Computed values

1. (001)-oriented polar orthorhombic HfO$_{2}$ (space group Pca2_1) between short-circuited (111)-oriented palladium electrodes, 8 cation planes thick, fcc Pd strained to fit the film, abrupt single-domain model, polarization counted from cubic fluorite, at the interface that the polarization points toward: r2SCAN+rVV10 (remark: not checked against measurements; the electrode is strained by up to 5.3%; an electrode reconstructed) areal density of contacts from the film's O to the electrode's Pd 7.6 per nm², shortest length of contacts from the film's O to the electrode's Pd 2.23 Å, mean length of contacts from the film's O to the electrode's Pd 2.25 Å, areal density of contacts from the film's Hf to the electrode's Pd 30.6 per nm², shortest length of contacts from the film's Hf to the electrode's Pd 2.77 Å, mean length of contacts from the film's Hf to the electrode's Pd 3.06 Å
2. wurtzite BeO, substitutional Cr on the Be site: DD-RSH-CAM (remark: this charge state isn't settled) distance from the Cr atom to its nearest neighbour, O (charge +4) 1.64 Å, displacement of the Cr atom from the lattice site (charge +4) 0.09 Å, distance from the Cr atom to its nearest neighbour, O (charge +2) 1.74 Å, displacement of the Cr atom from the lattice site (charge +2) 0.18 Å, distance from the Cr atom to its nearest neighbour, O (charge +1) 1.83 Å, displacement of the Cr atom from the lattice site (charge +1) 0.27 Å
3. monoclinic (P21/c) ZrO2 with S on 6.25% of the anion sites, stress-free, Zr32O60S4 cell: HSE06 (remark: not checked against measurements) calculated band gap (counting any defect levels) 3.36 eV
4. reaction Ni(tmeda)Cl2(g) + 5/4 Si2H6(g) → NiSi2(s) + tmeda(g) + 1/2 SiCl4(g) + 15/4 H2(g), tmeda: tetramethylethylenediamine: ωB97M-V with measured sublimation enthalpies and rev-vdW-DF2's formation energy of the solid (remark: this method missed its lab check) reaction enthalpy at 298 K -2.03 eV
5. dissociative (e,2e) reaction of gas-phase TiCl(NH$_{2}$) leading to neutral Ti(NH$_{2}$) and the Cl⁺ ion: r2SCAN-D4//ωB97X-D3(BJ) (remark: not checked against measurements) thermochemical threshold energy at 0 K 18.12 eV
6. the reaction dmap* → CH3N(CH3)CH2C(CH3)O* + H* on Ni/Si-terminated NiSi(111) precovered with 10.4 O per nm², 1.16 nm² cell, dmap: 1-dimethylamino-2-propoxide: rev-vdW-DF2 (remark: this method missed its lab check on clean surfaces' barriers; the surface itself rearranges; the layer rearranges into a lower form than its reference; the layer has a lower arrangement that the search missed; the search may have missed a lower arrangement of the layer; may include a further rebuilding of the surface) reverse activation barrier from the separately adsorbed products 1.81 eV
7. WSi$_{2}$ (C11b) (211) twin boundary with C on Si sites, solute concentration at the boundary of 1 atom/0.85 nm²: PBEsol (remark: not checked against measurements) segregation energy from a substitutional site in bulk WSi2 (negative if bound) (most stable site) -1.88 eV
8. non-crystalline In–Ga–Zn oxide with [In]:[Ga]:[Zn] = 2:2:1, Ga atom (neighbours O at 1.80, 1.81, 1.93 and 1.99 Å; nearest metal Zn at 2.96 Å; 2.63 Å from the defect) at interstitial H (charge +1; as a hydroxyl; nearest metals In at 2.6 Å, Ga at 2.6 Å, In at 2.7 Å, Ga at 2.7 Å and Ga at 3.0 Å): HSE06 ΔSCF on r2SCAN geometries (remark: not checked against measurements; a learned potential made the glass; without the cell's charged background, about 0.2 eV higher per unit of positive charge) core-level Ga 2p binding-energy shift (relative to its element's mean in the defect-free film) 0.99 eV
9. Pt(MeCp)Me3 adsorbed on bare anatase TiO2(101), molecular adsorption, coverage 0.86 nm⁻²: r2SCAN+rVV10 net Bader charge on the adsorbate 0.05 e, vacuum level shift on adsorption -0.65 eV
10. polar orthorhombic (Pca21) HfO2 with Sr on 3.12% of the cation sites and compensating vacancies on 1.56% of the O sites, clamped to the polar phase's (111) plane at +1% biaxial strain, in its own lowest orientation, one quasi-random Hf31SrO63 cell: LDA (remark: not checked against measurements) shortest edge of the pseudocubic cell 5.003 Å, middle edge of the pseudocubic cell 5.035 Å, longest edge of the pseudocubic cell 5.214 Å
11. non-crystalline In–Ga–Zn oxide with [In]:[Ga]:[Zn] = 3:1:2, Zn atom (bonded to 5 O; 3.46 Å from the defect) at an O vacancy holding one H (charge +1; as H on metal; the missing O was bonded to 3 In; nearest metals In at 2.1 Å, In at 2.2 Å, In at 2.6 Å, Zn at 3.3 Å and Zn at 3.5 Å): HSE06 on r2SCAN geometries (remark: such values missed their lab check; a learned potential made the glass) quadrupole coupling C_Q of ⁶⁷Zn 6.5 MHz
12. non-crystalline In–Ga–Zn oxide with [In]:[Ga]:[Zn] = 1:3:2, Ga atom (bonded to 4 O; 2.69 Å from the defect) at interstitial H (charge -1; as H on metal; nearest metals Zn at 1.8 Å, In at 1.9 Å, Ga at 2.7 Å, In at 3.2 Å and Ga at 3.2 Å): LAK on r2SCAN geometries (remark: such values missed their lab check; a learned potential made the glass; usually not the lowest form at this charge; the sign means little, as η is near 1) quadrupole coupling C_Q of ⁷¹Ga -13.6 MHz
13. vtms adsorbed on Al-terminated θ-CuAl2(001), vtms: vinyltrimethylsilane, SiC5H12: r2SCAN+rVV10//rev-vdW-DF2 (remark: the same calculation in rev-vdW-DF2 missed its lab check) adsorption energy (negative if bound) -1.71 eV, formation energy (against CH4(g), SiH4(g) and H2(g)) 1.76 eV
14. Ru at the Σ27 (115)[1-10] symmetric tilt grain boundary in fcc Cu, one solute atom per 1.00 nm²: r2SCAN (remark: only its sign was checked against measurements) Rice-Wang change in the work of separation per solute atom (negative if embrittling) (solute at its most stable site on either fracture surface) 0.20 eV, change in the work of separation per area (solute at its most stable site on either fracture surface) 0.03 J/m²
15. the gas-phase dissociative electron attachment e⁻ + SH(OMe) → S(OMe) + H⁻: B2GP-PLYP-D3(BJ)//ωB97X-D3(BJ) (remark: not checked against measurements) thermochemical threshold energy at 0 K 2.63 eV
16. Ni–Rh pair (neutral atoms, isolated), lowest state found, E$_{int}$/V$_{nn}$, with V$_{nn}$ the nuclear repulsion energy: scalar-relativistic r2SCAN (remark: not checked against measurements) screening function (0.7 Å apart) 0.0215, screening function (0.8 Å apart) 0.0141, screening function (0.9 Å apart) 0.00945, screening function (1 Å apart) 0.00639, screening function (1.1 Å apart) 0.00427, screening function (1.2 Å apart) 0.00280
17. CpAl(CH₃CH(CH₂)CH₃)2 on Al/Ir-terminated IrAl(110): rev-vdW-DF2 zero-point energy change on adsorption -0.01 eV, net Bader charge on the adsorbate 0.02 e, work function change on adsorption (one adsorbate per 1.79 nm²) -0.76 eV, highest harmonic wavenumber of the adsorbate 3079 cm-1
18. CdS (P6$_{3}$mc), Sb substituting for S at the I2 intrinsic stacking fault on (0001), in the q = -1 charge state: HSE06 on r2SCAN geometries (remark: not checked against measurements) segregation energy (on the site nearest the fault plane, negative if bound, from the side of the polar fault on which the guest's energy is lower) 0.004 eV, segregation energy (on the lowest site near the fault, negative if bound, from the side of the polar fault on which the guest's energy is lower) -0.015 eV
19. the aqueous half-reaction [Ru(HO2)2(H2O)4]²⁺ + e⁻ ⇌ [Ru(HO2)2(H2O)4]⁺, ligand, in any protonation state: peroxide: LC-ωPBE-D3(BJ)/SMD//B3LYP-D4 with no outer waters and a literature proton hydration energy (remark: the same calculation in ωB97M-V/SMD missed its lab check; the method's mean absolute error on like measurements is 0.44 V) standard reduction potential vs SHE 1.41 V
20. IrO$_{2}$ (P4$_{2}$/mnm), vacancy-mediated migration of W, occupying the Ir lattice site, associated with a missing Ir atom: r2SCAN (remark: not checked against measurements) solute-vacancy binding energy (positive if they attract) 2.08 eV
21. OH-terminated amorphous Al$_{2}$O$_{3}$ (7.2 OH nm⁻²), reaction O-H* + Ru(EtCp)2 → O-Ru(EtCp)* + EtCpH (Ru(EtCp)2 = bis(ethylcyclopentadienyl)ruthenium) at a full inhibitor layer of (dimethylamino)trimethylsilane (bound by SiMe3(NMe2) + H* → SiC3H9* + C2H7N; 2.7 per nm²), 1.11 nm² of surface per supercell: rev-vdW-DF2//r2SCAN+rVV10 (remark: not checked against measurements; a higher saddle may lie on the way; from a constrained structure, not a true saddle; one patch of a glass that a learned potential made; the slab has a lower form) transition-state energy (relative to the separated reactants) 2.94 eV, activation barrier (from the adsorbed state) 3.65 eV, shift of the transition-state energy by the inhibitor (inhibited less uninhibited surface, each at its best site) 2.00 eV
22. OH-terminated amorphous SiO$_{2}$ (4.1 OH nm⁻²), reaction O-H* + Mo(NtBu)2(NMe2)2 → O-Mo(NtBu)2(NMe2)* + HNMe2 (Mo(NtBu)2(NMe2)2 = bis(tert-butylimido)bis(dimethylamido)molybdenum) at a full inhibitor layer of butylphosphonic acid (bound by BuPO3H2 + OH* → PC4H10O3* + H2O; 3.4 per nm²), 1.45 nm² of surface per supercell: r2SCAN+rVV10 (remark: not checked against measurements; from a constrained structure, not a true saddle; one patch of a glass that a learned potential made; the slab has a lower form) transition-state energy (relative to the separated reactants) 3.82 eV, activation barrier (from the adsorbed state) 4.76 eV
23. Al$_{3}$Ti(101) slab (I4/mmm), outer planes as cut: Al/Al/Al/Ti at depths of 0.0/0.9/1.8/2.6 Å, axes: 3.8 × 3.8 × 8.6 Å: r2SCAN+rVV10//rev-vdW-DF2 (remark: not checked against measurements) surface energy (at mid-range chemical potentials) 2.02 J/m²
24. 3C-SiC (F-43m), Y on C's site, charge +3, Y relaxed off the site: PBEsol (remark: from a small supercell, whose images affect the defect strongly) distance from Y to Si (the 2 nearest Si among the neighbors of Y and of its starting site) 2.46 Å, stretching force constant between Y and Si (the 2 nearest Si among the neighbors of Y and of its starting site) 13.1 eV/Å², distance from Y to C (the 4 nearest C among the neighbors of Y and of its starting site) 2.51 Å, stretching force constant between Y and C (the 4 nearest C among the neighbors of Y and of its starting site) 2.6 eV/Å², distance from Y to Si (the 3rd to 4th nearest Si among the neighbors of Y and of its starting site) 2.78 Å, stretching force constant between Y and Si (the 3rd to 4th nearest Si among the neighbors of Y and of its starting site) 6.2 eV/Å²